| Crystal | Space group | System | Theory | Result |
|---|---|---|---|---|
| ordered Hf0.4Zr0.2Ti0.4N | I4/mmm, tetragonal | - | r²SCAN | volume 11.0 Å^3/atom |
| antifluorite dilithium sulfide(110) | Fm-3m, cubic | - | r²SCAN | E_surf 0.53 J/m^2 |
| PdPtBe4 | Pmn21, orthorhombic | element: Be | r²SCAN, harmonic | square root of the one-axis MSD of beryllium atoms at 298 K calculated with the r²SCAN functional 0.086 Å |
| ZnBeP2ON4 | Cmc21 | - | r²SCAN | B0 159 GPa |
| Sc3As2S | P63/mmc, hexagonal | spin-orbit: if heavy | r²SCAN | r2SCAN electron-phonon resistivity at 300 K in the lowest-resistivity direction, including any SOC correction 18.21 μΩ-cm; maximum-to-minimum directional resistivity ratio from r2SCAN with any spin-orbit coupling correction 4.30; Ziman resistivity ρe-ph at T = 77 K (r²SCAN plus SOC correction, if any) 2.44 μΩ-cm; phonon-limited TCR at 300 K (r2SCAN, including any SOC correction) 0.389 % per K; Drude relaxation time at 300 K (r2SCAN, with any spin-orbit correction) 18.8 fs; r2SCAN plasma frequency 3.26 eV |
| Sm6CrO12 | R-3, rhombohedral | - | r²SCAN | modulus of elasticity in shear 59 GPa; tensile modulus 156 GPa |
| ordered Rb0.5Na0.5SnSb | P3m1, trigonal | temperature: 300 | derived from AMSET without the carriers' screening of phonons (r²SCAN's bands fitted to HSE06's, with spin-orbit coupling), and from the phonons' Boltzmann equation (r²SCAN+rVV10) | figure of merit zT at 600 K and optimal electron doping, with κl scaled from its 300 K value 1.76 |
| YGe2Si6O | R-3m, rhombohedral | - | Slack's formula on r²SCAN's elastic constants | lattice thermal conductivity estimated with the Slack equation at 300 K 13.1 W/(m·K) |
| AuAlTe2 | I-42d, tetragonal | carriers: holes | HSE06 with spin-orbit coupling where it matters, at 300 K | valence-band DOS effective mass md* from HSE06 0.33 m_0 |
| Mo3Si4 | I4/mmm, tetragonal | - | r²SCAN | density 6.94 g/cm3; E_hull (compound itself excluded from the hull) 34 meV atom⁻¹; E_coh 5.48 eV atom⁻¹; D(EF) 0.24 per eV per atom |
| Na2LiTaNb2O6 | P-6m2, hexagonal | - | HSE06 | theoretical minimum vertical gap between the valence and conduction bands 2.23 eV |
| Ga2Si3Se2 | P-3m1, trigonal | - | HSE06 | theoretical energy gap 1.55 eV |